CoNi2Si6 [P-3m1, No. 164], -4.5% biaxial strain parallel to (0001), zero out-of-plane strain | PBEsol | density of electronic states g(E) within roughly 0.2 eV on either side of the Fermi level 0.117 states/eV per atom | E_strain 80.95 meV/atom | direction-averaged in-plane stress σ_ip (positive for tension) -25.27 GPa
ErCuSn [F-43m, No. 216], constrained to the ErAuSn lattice | r2SCAN | density of electronic states g(E) within roughly 0.2 eV on either side of the Fermi level 2.523 states/eV per atom | mean Fermi velocity ⟨v_F⟩ 0.473 10⁵ m/s | spin polarisation of the electronic states near the Fermi level -94.50 % | largest single-site spin moment (m_max) 2.798 μ_B
MoNi3 [Pmmn, No. 59], sheared by +1.5% between the [010] and [001] axes | RPBE | density of electronic states g(E) within roughly 0.2 eV on either side of the Fermi level 0.864 states/eV per atom | E_strain 0.820 meV/atom | shear stress component 1.428 GPa
RuIr [P4/mmm, No. 123] | AM05 | density of electronic states g(E) within roughly 0.2 eV on either side of the Fermi level 0.925 states/eV per atom | mean Fermi velocity ⟨v_F⟩ 6.699 10⁵ m/s
RuFe [Cm, No. 8] | WC (remark: doubtful) | density of electronic states g(E) within roughly 0.2 eV on either side of the Fermi level 1.431 states/eV per atom
RuAl [Pm-3m, No. 221], constrained to the NiAl lattice | PBE | density of electronic states g(E) within roughly 0.2 eV on either side of the Fermi level 0.685 states/eV per atom
TiAlN [P31m, No. 157] | LDA | density of electronic states g(E) within roughly 0.2 eV on either side of the Fermi level 0.420 states/eV per atom
NbCo3 [Pm-3m], on the lattice of NbRu3 | RPBE | density of electronic states g(E) within roughly 0.2 eV on either side of the Fermi level 1.047 states/eV per atom | mean Fermi velocity ⟨v_F⟩ 1.985 10⁵ m/s | spin polarisation of the electronic states near the Fermi level -93.27 % | largest single-site spin moment (m_max) 0.823 μ_B